ordered GeSe0.25S0.75 [P-1, No. 2], selenium-on-germanium antisite defect, most favourable growth environment for this defect, position 2i, (x, y, z) = (0.24, 0.86, 0.37)
functional: r2SCAN+rVV10 with HSE06 band edges
remark: further charges may be stable
formation energy with Fermi level in mid gap: 1.98 eV

SnGe2O6 [C2/c, No. 15], (110) surface, top layer O, then O and Sn
functional: r²SCAN
filled surface states above valence top: 0.15 eV
empty surface states below conduction bottom: 0.14 eV
tensile surface stress averaged over directions: 2.2 N/m

YAB (YAB), hydrogen in an interstitial position, in the growth limit that most favours this defect
functional: r2SCAN with HSE06 band edges
formation energy with Fermi level at valence band top (charge +1): -1.88 eV
formation energy with Fermi level at valence band top (charge -1): 6.39 eV

LaCo5 [Imma, No. 74], (011) surface, top layer La, then 2 Co and, on the other side, top layer Co, then Co and 4 Co
functional: r²SCAN
mean surface energy: 1.56 J/m²
mean tensile surface stress averaged over directions: 2.4 N/m

α-quartz germanium dioxide, fluorine–vacancy pair moving on the oxygen sublattice, singly positive
functional: HSE
migration barrier (in all three dimensions): 3.64 eV
top of the highest hop in which the guest moves: 2.46 eV

Zr2Ni2GaBi [I-42d, No. 122], (001) surface, top layer a half layer of Ni, then Zr, from the bulk band edges
functional: r²SCAN
electron affinity: 3.75 eV

BaAgSb [P63/mmc, No. 194], substitutional lanthanum on the barium site
functional: r2SCAN+rVV10 with HSE06 band edges
unpaired electrons (charge +1): 0.00
unpaired electrons (charge 0): 1

diamond cubic Si [Fd-3m], S on Si's site next to S on Si's site
functional: HSE
net spin moment (charge +2): 0 μB
net spin moment (charge +1): 1 μB
net spin moment (charge 0): 0 μB

orthorhombic Ca3AsN, nitrogen-site vacancy
functional: r2SCAN with HSE06 band edges
remark: further charges may be stable
transition level above valence band (+2/+1): 0.90 eV
transition level below conduction band (+2/+1): 0.80 eV
transition level above valence band (+1/0): 1.69 eV
transition level below conduction band (+1/0): 0.01 eV

YZrAs [I4/mmm, No. 139], (001) surface, top layer Y, then As
functional: r²SCAN
tensile surface stress averaged over directions: 0.4 N/m

La2PdCu [Amm2], (011) surface, ending in half a plane of La over La and Pd
functional: r²SCAN
work function: 2.62 eV

Mg2CdO3 [P-3m1, No. 164], substitutional chlorine on the oxygen site, Wyckoff 2d, x = 1/3, y = 2/3, z = 0.81
functional: HSE
remark: further charges may be stable
transition level above valence band (+1/0): 3.62 eV
transition level below conduction band (+1/0): 0.03 eV

BaCaSbI [R-3m, No. 166]
functional: r2SCAN+rVV10
energy above hull: 41 meV/atom
cohesive energy: 3.73 eV/atom
density: 4.18 g/cm³
formation energy with spin-orbit coupling: -1.548 eV/atom

C [Fd-3m], (111) surface, ending in C over C, from the bulk band edges
functional: HSE
ionization energy: 7.66 eV
experimental value: ionisation energy = 6.25 eV (diamond, single crystal, (111) face, 2x1 reconstruction)

NaSmSe2 [R-3m, No. 166], sodium-site vacancy
functional: r2SCAN+rVV10 with HSE06 band edges
remark: further charges may be stable; 4f levels left out
transition level above valence band (0/-1): 0.06 eV
transition level below conduction band (0/-1): 2.48 eV

CoNb2(P2O7)3 [P21/c, No. 14], (010) surface, top layer O, then O, a half layer of O and O
functional: r2SCAN+U
surface energy: 0.87 J/m²

ZnInAsTe [R3m], O on As's site, in the growth that favours it most
functional: r2SCAN+rVV10 with HSE06 band edges
formation energy with Fermi level at valence band top (charge +1): 1.10 eV
formation energy with Fermi level at valence band top (charge 0): 1.97 eV
formation energy with Fermi level at valence band top (charge -1): 2.93 eV
formation energy with Fermi level at valence band top (charge -2): 4.83 eV

ordered NiGe0.25Si0.75 [P21/m, No. 11], neutral silicon-site vacancy, 2e site (0.18, 0.25, 0.79), under Si-rich conditions
functional: r²SCAN
unrelaxed formation energy: 1.95 eV
change of net moment: 0.0 μB

Bi6MgO8(SO4)2 [C2, No. 5], oxygen self-interstitial, in the growth limit that most favours this defect
functional: r2SCAN with HSE06 band edges
remark: further charges may be stable
formation energy with Fermi level at valence band top (charge +2): 1.47 eV
formation energy with Fermi level at valence band top (charge +1): 2.03 eV
formation energy with Fermi level at valence band top (charge 0): 2.93 eV
formation energy with Fermi level at valence band top (charge -1): 4.90 eV
formation energy with Fermi level at valence band top (charge -2): 6.76 eV

Sr6Y2Al4O15 [C2, No. 5], substitutional manganese on the yttrium site
functional: r2SCAN with HSE06 band edges
emission width at 300 K (hole capture at charge -1): 0.74 eV

rutile (titanium dioxide), substitutional scandium on the titanium site
functional: DD-RSH-CAM
transition level above valence band (+1/-1): 0.63 eV
transition level below conduction band (+1/-1): 3.44 eV

pyrite platinum pernitride, substitutional oxygen on the nitrogen site
functional: r2SCAN with HSE06 band edges
transition level above valence band (+1/0): 1.50 eV
transition level below conduction band (+1/0): 0.95 eV
transition level above valence band (0/-1): 2.44 eV
transition level below conduction band (0/-1): 0.01 eV

Y3CuGeSe7 [P63, No. 173], substitutional nitrogen on the selenium site, on the 6c site with fractional coordinates (0.09, 0.57, 0.75)
functional: r2SCAN with HSE06 band edges
remark: further charges may be stable
unpaired electrons (charge 0): 1
unpaired electrons (charge -1): 0.00

3C-silicon carbide, iron diffusing interstitially, net charge 0, unpaired electrons: 2
functional: r²SCAN
remark: this method missed its lab check
migration barrier (in all three dimensions): 2.86 eV

Hf7ZrO16 [P-1], (100) surface, ending in 2 O over 2 O and Hf2O2
functional: r²SCAN
outer atoms move out from slab middle (O): 0.02 Å

Sr2MgBiSb [Cmc21], Bi vacancy
functional: r2SCAN+rVV10 with HSE06 band edges
unpaired electrons (charge +2): 1
unpaired electrons (charge +1): 0.00
unpaired electrons (charge 0): 1

CsKZrS3 [C2/c], F on S's site, site 4e at 0 0.79 0.25, in the growth that favours it most
functional: r2SCAN+rVV10 with HSE06 band edges
remark: further charges may be stable
formation energy with Fermi level at valence band top (charge +1): -1.78 eV
formation energy with Fermi level at valence band top (charge 0): 0.41 eV

m-zirconia, defect pair of substitutional yttrium on the zirconium site and fluorine in an interstitial position
functional: HSE
remark: Y_Zr–F_i(0) can rearrange into a lower defect; the host may rearrange around Y_Zr–F_i(0); Y_Zr–F_i can rearrange into a lower defect
transition level above valence band (0/-2): 1.85 eV
transition level below conduction band (0/-2): 3.36 eV

Y4AuTe3 [Cmmm, No. 65], (201) surface, top layer Y, then Y2AuTe3
functional: r2SCAN+rVV10
work function: 3.23 eV

Ca2ZrTiN4 [P2/m], (31-1) surface, ending in Ca2ZrTiN4 over Ca2ZrTiN4, from the bulk band edges
functional: HSE
electron affinity: 2.14 eV

Ba2FeNi2N2 [Cmce, No. 64], (001) surface, top layer Fe, then Ba and, on the other side, top layer Ba, then N
functional: r²SCAN
mean surface energy: 0.87 J/m²
mean tensile surface stress averaged over directions: 1.6 N/m

VPS4 [C2/m]
functional: r2SCAN+rVV10
formation energy: -0.61 eV per atom